Calculated properties

Q: What does r2SCAN+rVV10 on rev-vdW-DF2 geometries give for an ordered monolayer of the carboxylic acid C7HF5O2 (R-COOH → RCOO* + ½ H2, R = pentafluorophenyl) on clean Ru(0001) (molecules packed at 3.17 per nm², 2 to a cell) (remark: this kind of calculation missed its lab check; such changes were mostly too negative)?
A: The work function difference (coated minus uncoated) is -0.09 eV.

Q: What does optB88-vdW on rev-vdW-DF2 geometries give for an ordered monolayer of the thiol C11H24S (R-SH → RS* + ½ H2, R = undecyl) on clean Rh(111) (molecules packed at 4.6 per nm², 2 to a cell) (remark: this kind of calculation missed its lab check; such changes were mostly too negative; noisy by about 0.05 eV)?
A: The work function difference (coated minus uncoated) is -1.69 eV.

Task: estimate the optB88-vdW on rev-vdW-DF2 geometries result for an ordered monolayer of the phosphonic acid C12H27O3P (R-PO(OH)2 → RPO3H* + ½ H2, R = dodecyl) on bare ZrN(100) (3.82 molecules per nm², 2 per cell) (remark: this kind of calculation missed its lab check; such changes were mostly too negative; noisy by about 0.05 eV).
Answer: work function difference (coated minus uncoated) 0.29 eV

Task: estimate the r2SCAN+rVV10 on rev-vdW-DF2 geometries result for an ordered monolayer of the amine C10H6F17N (R-NH2 → RNH2*, R = 1H,1H,2H,2H-perfluorodecyl) on bare MgO(100) (2.84 molecules per nm², 1 per cell) (remark: this kind of calculation missed its lab check; such changes were mostly too negative).
Answer: surface-dipole contribution to the work function change on coating (vacuum-level step, no band bending) -0.51 eV

Q: What does optB88-vdW on rev-vdW-DF2 geometries give for an ordered monolayer of the alkyne C20H38 (R-C≡CH → RCC* + ½ H2, R = octadecyl) on clean Ta(110) (molecules packed at 4.35 per nm², 1 to a cell) (remark: this kind of calculation missed its lab check; such changes were mostly too negative; noisy by about 0.05 eV)?
A: The work function difference (coated minus uncoated) is -0.95 eV.

Q: What does rev-vdW-DF2 give for an ordered monolayer of the carboxylic acid C13H26O2 (R-COOH → RCOO* + H*, R = dodecyl, H* on a surface anion) on bare AlN(10-10) (2.59 molecules per nm², 2 per cell) (remark: this kind of calculation missed its lab check; such changes were mostly too negative)?
A: The surface-dipole contribution to the work function change on coating (vacuum-level step, no band bending) is -1.48 eV.

Task: estimate the optB88-vdW on rev-vdW-DF2 geometries result for an ordered monolayer of the alcohol C8H18O (R-OH → RO* + ½ H2, R = octyl) on bare NiAl(110) (3.46 molecules per nm², 2 per cell) (remark: this kind of calculation missed its lab check; such changes were mostly too negative; noisy by about 0.05 eV).
Answer: work function difference (coated minus uncoated) -1.77 eV

Task: estimate the rev-vdW-DF2 result for an ordered monolayer of the sulfonic acid C10H5F17O3S (R-SO3H → RSO3* + H*, R = 1H,1H,2H,2H-perfluorodecyl, H* on a surface anion) on clean wurtzite ZnO(10-10) slab (molecules packed at 1.99 per nm², 1 to a cell) (remark: this kind of calculation missed its lab check; such changes were mostly too negative).
Answer: surface-dipole contribution to the work function change on coating (vacuum-level step, no band bending) 0.81 eV

Q: What does rev-vdW-DF2 give for an ordered monolayer of the thiol C10H5F17S (R-SH → RS* + ½ H2, R = 1H,1H,2H,2H-perfluorodecyl) on clean Re(0001) (molecules packed at 2.54 per nm², 1 to a cell) (remark: this kind of calculation missed its lab check; such changes were mostly too negative)?
A: The work function difference (coated minus uncoated) is -0.75 eV.

Q: What does BEEF-vdW on rev-vdW-DF2 geometries give for an ordered monolayer of the amine C18H39N (R-NH2 → RNH2*, R = octadecyl) on bare Cu(110) (4.46 molecules per nm², 2 per cell) (remark: this kind of calculation missed its lab check; such changes were mostly too negative; a thicker slab binds a little more weakly)?
A: The work function difference (coated minus uncoated) is -2.46 eV.

Q: What does optB88-vdW on rev-vdW-DF2 geometries give for an ordered monolayer of the thiol C4H10S (R-SH → RS* + ½ H2, R = butyl) on bare CoSi2(111), ending in a Si-Co-Si trilayer (5.47 molecules per nm², 2 per cell) (remark: this kind of calculation missed its lab check; such changes were mostly too negative; noisy by about 0.05 eV)?
A: The work function difference (coated minus uncoated) is -2.28 eV.

Q: What does optB88-vdW on rev-vdW-DF2 geometries give for an ordered monolayer of the thiol C11H24OS (R-SH → RS* + ½ H2, R = 11-hydroxyundecyl) on clean Ni(111) (molecules packed at 4.81 per nm², 1 to a cell) (remark: this kind of calculation missed its lab check; such changes were mostly too negative; noisy by about 0.05 eV)?
A: The work function difference (coated minus uncoated) is -2.59 eV.

Q: What does optB88-vdW on rev-vdW-DF2 geometries give for an ordered monolayer of the amine C4H11N (R-NH2 → RNH2*, R = butyl) on bare (100) surface of TiN (molecules packed at 3.74 per nm², 1 to a cell) (remark: this kind of calculation missed its lab check; such changes were mostly too negative; noisy by about 0.05 eV; its size may be too small, as electrons can leak through the layer)?
A: The work function difference (coated minus uncoated) is -1.53 eV.

Q: What does BEEF-vdW on rev-vdW-DF2 geometries give for an ordered monolayer of the phosphonic acid C12H27O3P (R-PO(OH)2 → RPO3* + H2, R = dodecyl) on clean Ir(111) (molecules packed at 4.49 per nm², 2 to a cell) (remark: this kind of calculation missed its lab check; such changes were mostly too negative)?
A: The work function difference (coated minus uncoated) is -1.62 eV.

Task: estimate the BEEF-vdW on rev-vdW-DF2 geometries result for an ordered monolayer of the phosphonic acid C11H25O3P (R-PO(OH)2 → RPO3H* + ½ H2, R = undecyl) on clean Ag(111) (molecules packed at 4.63 per nm², 1 to a cell) (remark: this kind of calculation missed its lab check; such changes were mostly too negative).
Answer: work function difference (coated minus uncoated) -0.50 eV

Task: estimate the rev-vdW-DF2 result for an ordered monolayer of the carboxylic acid C5H10O2 (R-COOH → RCOO* + H*, R = butyl, H* on a surface anion) on bare rutile TiO2(110) (2.61 molecules per nm², 1 per cell) (remark: this kind of calculation missed its lab check; sensitive to the slab's thickness; such changes were mostly too negative).
Answer: surface-dipole contribution to the work function change on coating (vacuum-level step, no band bending) -1.40 eV